1. Mn12Fe17 (I-43m, #217): DFT-r2SCAN density 7.44 g/cm3, energy relative to competing phases 180 meV atom⁻¹, energy of cohesion 3.89 eV per atom, DOS at the Fermi level 0.75 per eV per atom
2. KLi2(OH)3 (Cmcm): r2SCAN+rVV10 density 1.98 g/cm3, energy relative to competing phases 26 meV atom⁻¹, energy of cohesion 3.80 eV per atom
3. Sr5Ag2O8 (I4/mmm): DFT-r2SCAN density 5.78 g/cm3, energy relative to competing phases -12 meV atom⁻¹, energy of cohesion 4.62 eV per atom
4. TaNi2Te3 (P21/m, #11): r2SCAN+rVV10 density 8.28 g/cm3, energy relative to competing phases 2 meV atom⁻¹, energy of cohesion 4.66 eV per atom, DOS at the Fermi level 0.38 per eV per atom
5. Co3Ga (P63/mmc): DFT-r2SCAN density 8.99 g/cm3, energy relative to competing phases 82 meV atom⁻¹, energy of cohesion 4.27 eV per atom, DOS at the Fermi level 1.18 per eV per atom
6. TaNbO4 (C2/m, #12): DFT-r2SCAN density 6.90 g/cm3, energy relative to competing phases 58 meV atom⁻¹, energy of cohesion 7.11 eV per atom
7. chalcopyrite LiInTe2 (I-42d): r2SCAN+rVV10 density 4.79 g/cm3, energy relative to competing phases -31 meV atom⁻¹, energy of cohesion 3.07 eV per atom; vs measured: density = 4.87 g/cm³ (tetragonal)
8. HgSO4 (F-43m, #216): DFT-r2SCAN density 3.29 g/cm3, energy relative to competing phases 214 meV atom⁻¹, energy of cohesion 3.38 eV per atom; vs measured: HgSO4 (orthorhombic, Pmn21): density = 6.47 g/cm³ (298 K)